DFT results

Crystal	Space group	Case	Functional	Result
Cd₂Hg₂Zn₄SeS₇	Pm	shear strain of +4.5% between the [010] and [001] directions	PET-OMAD-S (machine-learned potential)	strain energy E_s 2.496 meV/atom; shear stress 0.775 GPa
Y6ScInN8	P2/m	-1% biaxial strain in the (100) plane	PET-MAD-S 1.6 (machine-learned potential)	strain energy E_s 2.906 meV/atom; mean in-plane stress σ_∥ (positive = tensile) -3.407 GPa
zinc blende SiGe	-	+2% [001] uniaxial strain	Tersoff (force field)	strain energy E_s 2.878 meV/atom; axial stress under uniaxial loading (tensile positive) 2.185 GPa
Fe5Si	P-3m1	+0.5% biaxial strain in the (0001) plane	PET-OMat-S (machine-learned potential)	strain energy E_s 0.678 meV/atom; mean in-plane stress σ_∥ (positive = tensile) 1.930 GPa
R-phase NiTi	P3̄	shear strain of +3.38% between the [0001] and [11̄00] directions	PET-OMAD-S (machine-learned potential)	strain energy E_s 1.506 meV/atom; shear stress 1.103 GPa
CdZn7O8	P3m1	-2% biaxial strain in the (11-20) plane	r²SCAN	strain energy E_s 5.439 meV/atom; mean in-plane stress σ_∥ (positive = tensile) -3.318 GPa
Nb₃Ru₄In	R3̄m	biaxial ε_∥ = +1.5%, (0001) plane	MACE-MPA-0 (machine-learned potential)	strain energy E_s 6.977 meV/atom; mean in-plane stress σ_∥ (positive = tensile) 4.512 GPa
NaInO₂	R3̄m	-1.6% [11̄00] uniaxial strain	r²SCAN	strain energy E_s 2.089 meV/atom; axial stress under uniaxial loading (tensile positive) -3.242 GPa